compound  functional  remark  solute segregation energy from the preferred site in bulk rhodium (negative for binding) [eV]
oxygen diffusion along the Σ5 (310)[001] symmetric tilt grain boundary in fcc rhodium  RPBE  the same calculation in r2SCAN missed its lab check  -1.26